Computed values

Crystal  Space group  Case  Functional  Density of electronic states g(E) within roughly 0.4 eV on either side of the Fermi level [states/eV per atom]
Ba2Ga3Si  No. 187  point defect Sb_Si, 1 in every 4 substituted  PBEsol  0.533
NbRh2Cu  No. 123  point defect Ni_Cu, 1 in every 8 substituted  r²SCAN  0.297